crystal & space group & case & functional & remark & ΔHf [eV/atom] \\
\hline
intermetallic CsMgBi & P4/nmm, tetragonal & - & DFT (PBEsol) & - & -0.52 \\
ScFe2CP & Cmcm, orthorhombic & - & vdW-DF2 & doubtful: it includes the strain energy of another functional's geometry & -0.58 \\
intermetallic MgMnAu2 & P4/mmm, tetragonal & - & DFT (PBEsol) & - & -0.26 \\
CrAs2 & Cmc21 & - & PET-OMat-S (machine-learned potential) & - & -0.07 \\
intermetallic CaMgAg4Au & I-4m2, tetragonal & - & r2SCAN meta-GGA & - & -0.27 \\
intermetallic PtAg2Cu3 & Pmmm, orthorhombic & - & HSE06 hybrid DFT & doubtful: it includes the strain energy of another functional's geometry & 0.04 \\
CaRu2S5O & Cm, monoclinic & - & r2SCAN meta-GGA & doubtful: it includes the strain energy of another functional's geometry & -0.81 \\
NbCoP (niobium cobalt phosphide) & P-62m, hexagonal & - & HSE06 hybrid DFT & doubtful: it includes the strain energy of another functional's geometry & -0.73 \\
GaAl4AsSb4 & R3m, rhombohedral & - & PET-OMat-S (machine-learned potential) & - & -0.17 \\
Bi2SbAs5Te6 & Pm & - & SCAN+rVV10 & doubtful: it relaxed to a cell whose proportions differ from the given one's by over 8% & 0.01 \\
intermetallic Ni5Cu6 & C2/m, monoclinic & - & DFT-LDA & doubtful: it includes the strain energy of another functional's geometry & 0.03 \\
intermetallic Co2AgCu2 & P3m1, trigonal & - & DFT (PBEsol) & - & 0.18 \\
intermetallic La2CoRh3Pt6 & C2/m, monoclinic & - & HSE06 hybrid DFT & not the ground state; doubtful & -0.76 \\
TaNb3P8 & P1 & - & SCAN+rVV10 & doubtful: it includes the strain energy of another functional's geometry & -0.75 \\
intermetallic Pt2AuZn6 & C2/m, monoclinic & - & DFT (PBEsol) & - & -0.34 \\
Ga2Se5 (gallium selenide) & C2/m, monoclinic & isolated sheet, 1L & r²SCAN+D3(BJ) & - & -0.39 \\
ScSiSe3 & R-3, rhombohedral & isolated sheet, 1L & r²SCAN+D3(BJ) & - & -1.16 \\
Rh6Al2B (rhodium aluminum boride) & Fm-3m, cubic & - & HSE06 hybrid DFT & doubtful: it includes the strain energy of another functional's geometry & -0.70 \\
Ta2MoVS8 & Pmm2 & - & HSE06+D3(BJ) & doubtful: the cell isn't fully relaxed & -1.20 \\
intermetallic TaTiNb2Zn12 & I4/mmm, tetragonal & - & SevenNet-0 (machine-learned potential) & - & -0.18 \\
SbSeCl & C2/m, monoclinic & isolated sheet, 1L & PET-MAD-S 1.6+D3(BJ) (machine-learned potential) & - & -0.57 \\
intermetallic Rh2Ni3 & Immm, orthorhombic & - & SOGGA & doubtful: it includes the strain energy of another functional's geometry & 0.07 \\
Hg2Zn3Se2Te3 & R3m, rhombohedral & - & PET-OMAD-S (machine-learned potential) & - & -0.34 \\
intermetallic Ca3RhCu & Pmmn, orthorhombic & - & PET-OMAD-S (machine-learned potential) & - & -0.20 \\